First-principles data

compound  space group  case  method  result  measured
tungsten titanium silicide WTiSi2  P-6m2  -  vdW-DF-cx  electronic density of states near the Fermi level (within about 0.4 eV) 0.504 states/eV per atom  -
Ruddlesden-Popper Ba2SnO4  -  (001) surface plane, 19.9 Å thin film  PBEsol  VBM depth below vacuum 3.80 eV  -
tetragonal WSi2  I4/mmm  (001) surface, 11.8 Å film  LDA  E_vac − EF 4.67 eV  WSi2 (I4/mmm): work function = 4.62 eV
Y3AlO6  Cmc21  -  r2SCAN  average volume per atom 13.0 Å³ per atom  -
CoCuSn2 intermetallic  P-3m1  Zn at the Co position, 11.1% Zn substitution  r2SCAN  cell parameter a 4.034 Å; c 5.065 Å; avg. dopant–NN distance (8 neighbors) 2.696 Å; volumetric strain based on volume per atom 1.382 %  -
L12 NbZn3  Pm-3m  (111) surface plane, 4.5 Å thin film  r2SCAN  electronic density of states near the Fermi level (within about 0.2 eV) 0.813 states/eV per atom  -
zinc blende SiGe  -  (110) surface plane, 4.0 Å film with H-terminated surfaces  r2SCAN  VBM depth below vacuum 5.14 eV  -
Al4SiO8  C2/m  N substituting for O (next to 4 Al), 6.25% N  LAK  calculated widest DOS gap near the Fermi level EF 3.602 eV; calculated occupied-unoccupied gap 1.641 eV  undoped Al4SiO8 (mullite, Pbam): band gap = 7.7 eV (single crystal, 2:1-mullite)
CoPdGe  P4/nmm  (100) surface, 8.9 Å film  optB88-vdW  magnetic moment 0.22 Bohr magnetons per atom  -
palladium nickel silicide PdNiSi2  Pmn2_1  (010) surface plane, 5.4 Å thin film  PBEsol  electronic density of states near the Fermi level (within about 0.2 eV) 0.664 states/eV per atom  -
lithium silver chloride LiAgCl2  P3m1  neutral Cl monovacancy (next to 3 Ag and 1 Li), simulation box of 36 atoms  PBE  mean outward displacement of first-shell atoms from the defect site -0.351 Å; largest host-atom relaxation distance 0.699 Å  -
MoGeSi  I4mm  -  r2SCAN  electronic density of states near the Fermi level (within about 0.2 eV) 0.093 states/eV per atom  -
Hf2SSe2Te  -  2D form  r2SCAN  cell parameter a 3.794 Å; lattice parameter b 6.558 Å; vertical distance between the top and bottom atoms 3.358 Å  -
CuPt-ordered InGaSb2  -  (11-20) surface plane, 4.4 Å thin film  LDA  EA 4.01 eV  -
HfZr3N4  P-1  Se substituting for N (site 5 of 5), 1 in 16  PBEsol  cell parameter a 3.249 Å; lattice parameter b 7.276 Å; c 8.609 Å; avg. dopant–NN distance (6 neighbors) 2.518 Å; volumetric strain based on volume per atom 4.049 %  -
pyrite-type HAlO2  -  N at the O position, 1 out of 16  PBE+D3  total magnetic moment per cell 1 μB; largest on-site spin moment 0.840 μB  -